[DD-PBE0 on HSE06 geometries] gallium nitride, gallium-site germanium adjacent to gallium-site manganese, charge 0, spin 5/2, about C1 symmetry, nucleus: Ga with 4 N at 1.90 to 1.96 Å, 3.18 Å from the atom with the most spin (remark: the isotropic part lacks core polarization): A_iso(⁶⁹Ga) = 9.65 MHz, anisotropic part (A∥ − a_iso)/2 of the ⁶⁹Ga hyperfine interaction = 0.60 MHz
[PBEsol on HSE06 geometries] β-Ga2O3 (C2/m), F on O's site next to Li on Ga's site, charge +2, spin 3/2, on the Ga site with 4 O at a mean 1.84 Å and the O site with 4 Ga at a mean 2.01 Å, about Cs symmetry, nucleus: Ga with 6 O at 1.93 to 2.06 Å, 4.4 Å from the atom with the most spin, mean of 2 alike (remark: the ground state is unsure; the isotropic part lacks core polarization): A_iso(⁶⁹Ga) = -19.2 MHz, anisotropic part (A∥ − a_iso)/2 of the ⁶⁹Ga hyperfine interaction = -0.20 MHz
[r²SCAN on HSE06 geometries] zinc-blende GaAs (F-43m), B on Ga's site next to Ga on As's site, charge +1, spin 1/2, about Cs symmetry, nucleus: Ga with 1 B at 2.09 Å and 2 Ga at 2.57 Å, part of the defect and with the most spin (remark: probably depends on the cell's size; the isotropic part lacks core polarization; in a test radical the isotropic part was over 25% off the all-electron value): A_iso(⁶⁹Ga) = -114 MHz, anisotropic part (A∥ − a_iso)/2 of the ⁶⁹Ga hyperfine interaction = 73.7 MHz